Simulation summary

Calculations on trigonal Ni2RuSi6 [P-3m1, #164] with AM05 yield a density of states within about 0.2 eV of the Fermi level of 0.252 states/eV per atom.
Calculations on hexagonal VMoS2Se2 [P-6m2, #187] (+0.75% biaxial strain in the (0001) plane) with PBE+rVV10L yield a density of states within about 0.2 eV of the Fermi level of 0.417 states/eV per atom, a spin polarisation near the Fermi level of -49.04 % and a largest spin moment on one atom of 0.661 μB.
With DFT (PBEsol), we obtain for TiCoGa5 [P4/mmm] (at 12 GPa) a density of states within about 0.2 eV of the Fermi level of 0.373 states/eV per atom.
Calculations on tetragonal CuRu4Ta2Ti3 [P4mm, #99] (+1.6% biaxial strain in the (001) plane) with DFT (PBE) yield a density of states within about 0.2 eV of the Fermi level of 0.488 states/eV per atom.
Calculations on monoclinic CuAgS2 [P21/c, #14] with DFT (LDA) yield a density of states within about 0.2 eV of the Fermi level of 0.388 states/eV per atom.
With DFT (PBE), we obtain for Mn6Co2CN [P4/mmm] (on the lattice of Mn6Hg2CN) a density of states within about 0.2 eV of the Fermi level of 1.023 states/eV per atom, a spin polarisation near the Fermi level of -12.36 % and a largest spin moment on one atom of 3.186 μB.
With DFT (PBEsol), we obtain for tetragonal TiNbSr2O6 [P4/mmm, #123] (at 6 GPa) a density of states within about 0.2 eV of the Fermi level of 0.181 states/eV per atom.
With DFT (PBEsol), we obtain for tetragonal Ti5Te4 [I4/m, #87] (at 4 GPa) a density of states within about 0.2 eV of the Fermi level of 0.715 states/eV per atom.
Calculations on rhombohedral Co3NiSi4 [R3, #146] with DFT (LDA) yield a density of states within about 0.2 eV of the Fermi level of 0.388 states/eV per atom.
Calculations on YTe [P-6m2] with DFT (LDA) yield a density of states within about 0.2 eV of the Fermi level of 1.301 states/eV per atom, a mean Fermi velocity of 2.785 10⁵ m/s, a shear modulus (Hill average) of 40.95 GPa, a Young's modulus (Hill average) of 103.2 GPa, an elastic constant C11 of 99.98 GPa and an elastic constant C12 of 49.51 GPa.
With revPBE+D3(BJ), we obtain for B2 MgAu (+3.6% uniaxial strain along [001]) a density of states within about 0.2 eV of the Fermi level of 0.272 states/eV per atom, a mean Fermi velocity of 13.59 10⁵ m/s and a uniaxial stress, positive in tension of 1.484 GPa.
Calculations on tetragonal NiCoVSi6 [I4mm, #107] (+1% biaxial strain in the (001) plane) with DFT (PBE) yield a density of states within about 0.2 eV of the Fermi level of 0.334 states/eV per atom, an energy relative to the unstrained cell of 1.878 meV/atom and a mean in-plane stress, positive in tension of 2.018 GPa.
With DFT (PBE), we obtain for tetragonal ordered Pt3Sb0.5As0.5 [I4mm, #107] (remark: doubtful) a density of states within about 0.2 eV of the Fermi level of 0.372 states/eV per atom.
With DFT (PBEsol), we obtain for Mn3CuZn4 [Cmmm] (+3.6% shear strain between [010] and [001]) a density of states within about 0.2 eV of the Fermi level of 0.659 states/eV per atom, a spin polarisation near the Fermi level of -46.50 %, a largest spin moment on one atom of 2.725 μB, an energy relative to the unstrained cell of 3.449 meV/atom and a shear stress of 2.446 GPa.
With revPBE, we obtain for trigonal InBP2 [P3m1, #156] (+3% uniaxial strain along [0001]) a density of states within about 0.2 eV of the Fermi level of 0.153 states/eV per atom, a mean Fermi velocity of 3.667 10⁵ m/s, an energy relative to the unstrained cell of 11.19 meV/atom and a uniaxial stress, positive in tension of 5.521 GPa.
With DFT (r2SCAN), we obtain for tetragonal Al3Ti [P4/mmm, #123] a density of states within about 0.2 eV of the Fermi level of 0.732 states/eV per atom and a mean Fermi velocity of 4.252 10⁵ m/s.
With PW91, we obtain for zinc-blende BiGa (+1% uniaxial strain along [110]) a density of states within about 0.2 eV of the Fermi level of 0.096 states/eV per atom.
Calculations on Ag2CoAl [P3m1] with DFT (PBEsol) yield a density of states within about 0.2 eV of the Fermi level of 0.649 states/eV per atom, a mean Fermi velocity of 3.886 10⁵ m/s, a spin polarisation near the Fermi level of -38.39 %, a Drude plasma energy (mean over directions) of 5.375 eV, a Drude plasma energy (in the basal plane) of 5.323 eV and a Drude plasma energy (along c) of 5.476 eV.
With DFT (PBEsol), we obtain for monoclinic In2GeO2 [C2/c, #15] a density of states within about 0.2 eV of the Fermi level of 0.250 states/eV per atom.
With DFT (PBEsol), we obtain for a 2D slab of Al2ZnS4 a density of states within about 0.2 eV of the Fermi level of 0.153 states/eV per atom.
With rSCAN, we obtain for hcp Re (at 15 GPa) a density of states within about 0.2 eV of the Fermi level of 0.778 states/eV per atom and a mean Fermi velocity of 5.973 10⁵ m/s.
With DFT (PBEsol), we obtain for CoGaAl [F-43m] a density of states within about 0.2 eV of the Fermi level of 0.647 states/eV per atom, a mean Fermi velocity of 5.615 10⁵ m/s, a shear modulus (Hill average) of 48.06 GPa, a Young's modulus (Hill average) of 128.3 GPa, an elastic constant C11 of 193.5 GPa and an elastic constant C12 of 97.88 GPa.
With DFT (LDA), we obtain for trigonal GaInAsSb [P3m1, #156] (-1.2% biaxial strain in the (0001) plane) a density of states within about 0.2 eV of the Fermi level of 0.135 states/eV per atom.
Calculations on cubic OsMnTi2 [Fm-3m, #225] (at 1.5 GPa) with DFT (PBEsol) yield a density of states within about 0.2 eV of the Fermi level of 0.668 states/eV per atom, a mean Fermi velocity of 4.249 10⁵ m/s, a spin polarisation near the Fermi level of -26.87 % and a largest spin moment on one atom of 0.685 μB.
Calculations on AuBiSe2 [P3m1] (at 4 GPa) with DFT (PBE) yield a density of states within about 0.2 eV of the Fermi level of 0.193 states/eV per atom.
Calculations on rhombohedral Hf3CN [R3m, #160] with SCAN yield a density of states within about 0.2 eV of the Fermi level of 0.549 states/eV per atom.
With optB86b-vdW, we obtain for tetragonal GaNaSeTe [P4/mmm, #123] (on the lattice of CuGaSeTe) a density of states within about 0.2 eV of the Fermi level of 0.543 states/eV per atom and a mean Fermi velocity of 3.865 10⁵ m/s.
Calculations on LuTiTeO6 [P312] with DFT (r2SCAN) yield a density of states within about 0.2 eV of the Fermi level of 0.487 states/eV per atom.
With rev-vdW-DF2, we obtain for orthorhombic ordered AgSn0.5Si0.5 [Pmn21, #31] (on the lattice of Pt2SnSi) a density of states within about 0.2 eV of the Fermi level of 0.356 states/eV per atom.
With DFT (PBEsol), we obtain for cubic TiZnNi2 [Fm-3m, #225] a density of states within about 0.2 eV of the Fermi level of 0.755 states/eV per atom, a mean Fermi velocity of 3.537 10⁵ m/s, a shear modulus (Hill average) of 55.99 GPa, a Young's modulus (Hill average) of 152.2 GPa, an elastic constant C11 of 209.0 GPa and an elastic constant C12 of 166.2 GPa.
With rev-vdW-DF2, we obtain for tetragonal ZnPtCd2 [P4/mmm, #123] (-2.4% biaxial strain in the (001) plane) a density of states within about 0.2 eV of the Fermi level of 0.343 states/eV per atom and a mean Fermi velocity of 9.705 10⁵ m/s.
With DFT (PBE), we obtain for trigonal MoZrHf2N4 [P3m1, #156] (at 7.5 GPa) a density of states within about 0.2 eV of the Fermi level of 0.381 states/eV per atom.